Crystal & Space group & System & Theory & Remark & Result \\
\hline
wurtzite ZnO(10$\bar{1}$0) fluorinated to 11.9 F/nm² & - & surface O atom (bonded to 3 Zn; 2.7 Å below the adsorbate-free surface's top heavy atom) beside intact adsorbed EtSH, surface concentration Γ = 0.75 nm⁻² & HSE06 ΔSCF on r2SCAN+rVV10 geometries & its lab check passed, but had no case like this; the surface is metastable, as it has a lower form; a bond of the surface opens & binding energy E$_b$ of the oxygen 1s level with respect to the vacuum level of the surface without adsorbates (calibrated to one measured line) 536.58 eV; XPS chemical shift of O 1s from the substrate component -0.66 eV \\
amorphous In-Ga-Zn-O (In:Ga:Zn = 1:3:6) & - & O atom (neighbours Ga at 1.94 Å (which has 4 O), Zn at 2.00 Å (4 O), Zn at 2.05 Å (3 O), Zn at 2.10 Å (3 O); 2.64 Å from the defect) at interstitial H (charge -1; as H on metal; nearest metals Zn at 1.6 Å, Zn at 1.7 Å, Zn at 2.9 Å, Zn at 3.1 Å and Zn at 3.2 Å) & r²SCAN & not checked against measurements; a learned potential made the glass; usually not the lowest form at this charge; includes a lasting rearrangement of the glass; without the cell's charged background, about 0.2 eV higher per unit of positive charge; with the core hole its sign may differ & O 1s BE shift (initial state only) vs. mean O BE of the defect-free film 0.23 eV; ΔE$_B$(O 1s, initial state) with respect to the same site in the defect-free cell 0.39 eV \\
amorphous In-Ga-Zn-O (In:Ga:Zn = 1:2:1) & - & In atom (bonded to 5 O; 2.00 Å from the defect) at an O vacancy (charge +2; the missing O was bonded to 1 In and 2 Zn; nearest metals Zn at 2.0 Å, In at 2.0 Å, Zn at 2.1 Å, Ga at 3.5 Å and In at 3.7 Å) & HSE06 on r2SCAN geometries & such values missed their lab check, which had only other elements; a learned potential made the glass; includes a lasting rearrangement of the glass; the sign means little, as η is near 1 & quadrupole coupling constant C_Q of ¹¹⁵In -330 MHz \\
beta-Si$_3$N$_4$ & P6$_3$/m, No. 176 & Mg$_{\mathrm{Si}}$–Si$_{\mathrm{N}}$, charge 0, spin 1/2, on the N site with 3 Si at a mean 1.73 Å, about Cs symmetry, nucleus: N with 3 Si at 1.75 to 1.87 Å and 1 Mg at 2.18 Å, 3.17 Å from the atom with the most spin & r2SCAN on HSE06 geometries & in a test radical the isotropic part was over 25% off the all-electron value & a$_{iso}$(¹⁴N) 6.96 MHz; axial part b of the ¹⁴N hyperfine interaction (A∥ = a$_{iso}$ + 2b) 0.60 MHz \\
a-InGaZnO$_4$ (6.9 OH/nm²) & - & band of the skeletal bend at Al bonded to four O (mixed with the Ga-O stretch of O bonded to Al, Ga and Zn; the higher in wavenumber of 2 such; one mode per cell) at the reacting site after the step O-AlMe(OiPr)* + H2O → O-Al(OH)(OiPr)* + CH4 (earlier: AlMe2(OiPr) monomer binds at O-H and loses Me as CH4), 1.2 nm² per periodic cell & rev-vdW-DF2 & such values missed their lab check in r2SCAN+rVV10; one small patch, and a learned potential made the glass; the product may have lower forms; less sure, as it couples to atoms that were held & harmonic wavenumber 513 1/cm \\
amorphous Ta$_{50}$Si$_{20}$N$_{30}$ with one Ta atom replaced by Ge & - & site average & r²SCAN & not checked against measurements; a learned potential made the glass; only 1 site gave a value; sites were chosen for an easy hop of the host's atom & difference in vacancy-mediated diffusion activation energy from Ta self-diffusion, taken as barrier difference less vacancy binding energy -1.99 eV \\
amorphous ternary oxide containing indium and zinc in a mole ratio of 5 to 1 & - & O atom (bonded to 2 In and 2 Zn; 3.02 Å from the defect) at interstitial H (charge -1; as H on metal; nearest metals In at 1.8 Å, In at 1.9 Å, In at 2.1 Å, Zn at 3.1 Å and In at 3.4 Å) & LAK on r2SCAN geometries & such values missed their lab check; a learned potential made the glass; the structure isn't a minimum in HSE06; usually not the lowest form at this charge & C_Q (e²qQ/h) of ¹⁷O -1.91 MHz \\
pristine tetragonal W$_2$N (001), isostructural with β-Mo$_2$N & - & ordered monolayer of the thiol C18H38S (R-SH → RS* + ½ H2, R = octadecyl), coverage 3.64 molecules nm⁻², 2 per surface cell & rev-vdW-DF2 & - & count of tail torsion angles in the gauche state 0 per cell; average number of molecule–surface bonds 2 per molecule; average S(molecule)–W(surface) bond distance 2.54 Å \\
hexagonal TaN & P$\bar{6}$m2, No. 187 & one extra Ga atom, on a N site, having kicked out the N atom & r²SCAN & - & Bader charge on Ga -0.43 e; Ga site moment, m(Ga) 0 μB; relaxation volume 22.7 Å³; d$_{min}$(Ga-N) 1.86 Å; d$_{min}$(Ga-Ta) 2.38 Å \\
the aqueous cleavage of the Si-O bond of Si(CH3)2(OH)-OSi(OH)3 (a cluster model of a low-k organosilicate) by H2F3⁻ & - & 3 further explicit waters, etchant at 1 mol/L, associative path & ωB97M-V/C-PCM//B3LYP-D4 & this method missed its lab check & effective activation Gibbs energy at 25 °C (maximum rise above the lowest preceding minimum, reactants included) 68.4 kJ mol⁻¹; log10 of the Eyring rate constant per bond (s⁻¹) at 25 °C and 1 M etchant 0.8 \\
shorted FeCAP made of (001)-oriented Pca21 Hf$_{0.5}$Zr$_{0.5}$O$_2$ and Mo(110) electrodes & - & 8 cation planes thick, ordered alloy, bcc Mo strained to fit the film, abrupt single-domain model, polarization counted from cubic fluorite, with Sr in place of all the outermost cations and 1 O removed for each outermost cation at its top interface, polarized toward the top interface, planes counted from the interface that the polarization points away from & r2SCAN+rVV10 & not checked against measurements; the film became distorted at an interface & DOS at the Fermi level in cation layer 1 0.081 per eV per cation; DOS at the Fermi level in cation layer 2 0.0041 per eV per cation; DOS at the Fermi level in cation layer 3 0.00021 per eV per cation; DOS at the Fermi level in cation layer 4 1.8e-05 per eV per cation; DOS at the Fermi level in cation layer 5 3.3e-05 per eV per cation; DOS at the Fermi level in cation layer 6 0.00028 per eV per cation \\
4H-SiC & - & As$_{\mathrm{Si}}$–Mg$_{\mathrm{Si}}$, 4H structure, complex on a Si k-site and a second Si k-site, net charge 0, spin state S = 1/2, approximate point group C1 & HSE06 & - & integrated spin density summed over all As sites 0.00 electrons; integrated spin density summed over all C sites 0.91 electrons; integrated spin density summed over all Mg sites 0.06 electrons; integrated spin density summed over all Si sites 0.03 electrons \\
polar orthorhombic HfO$_2$ & Pca2$_1$, No. 29 & point defect N$_{\mathrm{O}}$, O sublattice position coordinated by 3 Hf atoms, mean separation 2.10 Å, total spin magnetization 0 μB (charge state +1), 1 μB (charge state 0) & HISS + one-dimensional multiphonon theory with HSE06 coupling & a lower electronic state was found; the carrier changes its orbital on the way; one vibration describes it poorly; such values missed their lab check badly, and real capture can be far faster & direct multiphonon hole capture cross-section at 300 K, charge state 0 5.6e-15 cm² \\
amorphous In-Ga-Zn-O (In:Ga:Zn = 3:2:1) & - & O atom (bonded to 2 In and 1 Ga; 2.62 Å from the defect) at interstitial H (charge -1; as a hydroxyl; nearest metals Ga at 2.3 Å, In at 2.5 Å, Ga at 2.5 Å, In at 2.6 Å and In at 2.9 Å) & r²SCAN & not checked against measurements; a learned potential made the glass; metals trap two of the electrons, and in HSE06 such forms are almost never as stable as charge +1; includes a lasting rearrangement of the glass; without the cell's charged background, about 0.2 eV higher per unit of positive charge; with the core hole its sign may differ & O 1s BE shift (initial state only) vs. mean O BE of the defect-free film -0.11 eV; ΔE$_B$(O 1s, initial state) with respect to the same site in the defect-free cell -0.09 eV \\
amorphous In-Zn oxide (In:Zn = 1:2) & - & Zn atom (bonded to 4 O; 3.41 Å from the defect) at an O vacancy holding two H (charge 0; as two H on metals; the missing O was bonded to 1 In and 3 Zn; nearest metals Zn at 1.8 Å, In at 1.8 Å, Zn at 2.2 Å, Zn at 2.7 Å and In at 3.2 Å) & r²SCAN & such values missed their lab check; a learned potential made the glass & C_Q (e²qQ/h) of ⁶⁷Zn 15.4 MHz; electric field gradient asymmetry parameter 0.44 \\
Si2N2O & - & recoiling N atom, sinoite structure, axes c < b < a, bonded to 3 Si, 200-atom cell at 0 K, kicked about 3° off [010], 26° from pointing at a bonded neighbour, on a line that passes 0.6 Å from the N atom 2.8 Å ahead & r2SCAN molecular dynamics & this method missed its lab check in oxides; an atom ends near the limit at which its site counts as vacant & threshold displacement energy for Frenkel pair formation (not necessarily involving the struck atom) 26.0 eV \\